Simulation summary

Formula & Space group & Case & Method & Remark & E_vac − E_F [eV] & expt. \\
\hline
InCu3Au(100) surface & No. 74 & film thickness 8.2 Å & r2SCAN & - & 4.54 & - \\
In & P63/m & (11-20) surface, 8.8 Å film & PBEsol & - & 3.88 & In (phase not stated): work function 4.12 eV (polycrystal or average over low-index faces) \\
InVCGe & R3m & sheet, 4 layers & LDA & doubtful & 4.15 & - \\
IrCr(100) surface & No. 65 & film thickness 11.4 Å & BEEF-vdW & doubtful & 4.51 & - \\
GaAuCa(110) surface & No. 12 & film thickness 7.8 Å & HSE06 & - & 4.27 & - \\
AuNi3Sn3 & Cm & (010) surface, 6.0 Å film & r2SCAN+rVV10 & - & 4.64 & - \\
HfNbAg & - & (100) film, about 8 Å thick, with Au for the outermost Ag & r2SCAN & - & 3.76 & - \\
Rh4Mo(110) surface & No. 87 & film thickness 4.3 Å & r2SCAN & - & 4.48 & - \\
Ag2LaSi2(100) surface & No. 139 & film thickness 8.5 Å & HSEsol & - & 3.87 & - \\
SnNi2Zr(10-10) surface & No. 194 & film thickness 11.0 Å & PBEsol & - & 3.79 & - \\
V4Mo5 & I4/mmm & (100) surface, 9.1 Å film & r2SCAN & - & 3.78 & - \\
InNbTaC(11-20) surface & No. 187 & film thickness 7.9 Å & r2SCAN & - & 3.78 & - \\
WTaO4(100) surface & No. 31 & film thickness 4.1 Å & LDA & - & 3.41 & - \\
CoNb2(101) surface & No. 140 & film thickness 3.8 Å & PBEsol & - & 4.10 & - \\
Ba6Pt2Au & P-31m & (10-10) surface, 6.8 Å film & r2SCAN & - & 2.20 & - \\
Co3Ni & R-3m & (11-20) surface, 4.9 Å film & HSE03 & - & 4.32 & - \\